Computed values

NbV₂Si (No. 40), (100)-plane biaxial strain: +0.5% | r²SCAN | longest V bond length in the first coordination shell: 2.996 Å | strain perpendicular to the (100) plane: -0.394 %
Ti₃V₂N₄ (No. 12), at 12 GPa | r²SCAN | longest V bond length in the first coordination shell: 2.067 Å | volumetric strain: -4.152 %
TiVRh (No. 13), (001)-plane biaxial strain: -1.5% | r²SCAN | longest V bond length in the first coordination shell: 3.217 Å | strain perpendicular to the (001) plane: 1.686 %
α-CV₂, at 10 GPa | r²SCAN | longest V bond length in the first coordination shell: 2.014 Å | volumetric strain: -3.525 %
Ti₂Ta₃V₃ (No. 71) | r²SCAN | longest V bond length in the first coordination shell: 3.174 Å
TaV₅Nb (No. 2), at 20 GPa | r²SCAN | longest V bond length in the first coordination shell: 3.171 Å | volumetric strain: -8.679 %
V8O15 (P-1), +2.25% uniaxial strain along [010] | r²SCAN | longest V bond length in the first coordination shell: 2.147 Å | average Poisson strain: -0.527 %
Hf₂TiVO₈ (No. 25), +1.6% [010] uniaxial strain | r²SCAN | longest V bond length in the first coordination shell: 2.002 Å | average Poisson strain: -0.444 %
Nb₁₅V (No. 65) | r²SCAN | longest V bond length in the first coordination shell: 2.841 Å
MgV2P2O10 (C2/m), -1% uniaxial strain along [010] | HSE | longest V bond length in the first coordination shell: 1.596 Å | average Poisson strain: 0.243 %
TaVAl₆ (No. 65) | r²SCAN | longest V bond length in the first coordination shell: 2.825 Å
VFeIrNi (No. 47), (001)-plane biaxial strain: -0.5% | GGA-PBEsol (remark: doubtful) | longest V bond length in the first coordination shell: 2.579 Å | strain perpendicular to the (001) plane: 0.455 %
WV₂C (No. 63) | r²SCAN | longest V bond length in the first coordination shell: 2.394 Å
V₁₁Mo (No. 71), +1.5% [010] uniaxial strain | r²SCAN | longest V bond length in the first coordination shell: 3.053 Å | average Poisson strain: -0.490 %
HfZrV₆Ge₄ (No. 38) | r²SCAN | longest V bond length in the first coordination shell: 3.312 Å
V₃Se₄ (No. 2), -1.5% [001] uniaxial strain | GGA-PBEsol | longest V bond length in the first coordination shell: 2.773 Å | average Poisson strain: 0.411 %
W₂V₂S₅Te₃ (No. 6), (100)-plane biaxial strain: -1.5% | r2SCAN+D3(BJ) | longest V bond length in the first coordination shell: 2.393 Å | strain perpendicular to the (100) plane: 0.431 %
HfTi₂VO₈ (No. 21), (100)-plane biaxial strain: -0.8% | r²SCAN | longest V bond length in the first coordination shell: 1.957 Å | strain perpendicular to the (100) plane: 0.912 %
Li3VO4 (P2/c), -3% uniaxial strain along [010] | HSE | longest V bond length in the first coordination shell: 1.856 Å | average Poisson strain: 0.531 %
PtV₂S₆ (No. 12), +2% [010] uniaxial strain | r2SCAN+D3(BJ) | longest V bond length in the first coordination shell: 2.471 Å | average Poisson strain: -0.342 %
V₂NiRu₇Si₆ (No. 42) | r²SCAN | longest V bond length in the first coordination shell: 3.018 Å
V₃CP (No. 63), (001)-plane biaxial strain: -1% | r²SCAN | longest V bond length in the first coordination shell: 2.056 Å | strain perpendicular to the (001) plane: 0.778 %
SrSbVO₅ (No. 2) | HSE | longest V bond length in the first coordination shell: 1.757 Å
Ti3VRu2Si4 (Amm2), -1.5% uniaxial strain along [010] | r²SCAN | longest V bond length in the first coordination shell: 3.212 Å | average Poisson strain: 0.437 %
NbV₃O₁₀ (No. 1), at 1.5 GPa | r²SCAN | longest V bond length in the first coordination shell: 2.058 Å | volumetric strain: -1.878 %
V₂Cr₂Al₅ (No. 71), (001)-plane biaxial strain: -1% | GGA-PBEsol | longest V bond length in the first coordination shell: 2.801 Å | strain perpendicular to the (001) plane: 0.601 %
Ta₇V (No. 47), (100)-plane biaxial strain: +0.8% | r²SCAN | longest V bond length in the first coordination shell: 2.847 Å | strain perpendicular to the (100) plane: -0.921 %
V₄Pd₄AgAu₃ (No. 5), (001)-plane biaxial strain: -1% | GGA-PBEsol | longest V bond length in the first coordination shell: 2.782 Å | strain perpendicular to the (001) plane: 0.991 %
B19 VPt (No. 51) | r²SCAN | longest V bond length in the first coordination shell: 2.783 Å
V₂Cu (No. 69), (001)-plane biaxial strain: +0.8% | r²SCAN | longest V bond length in the first coordination shell: 3.196 Å | strain perpendicular to the (001) plane: -0.782 %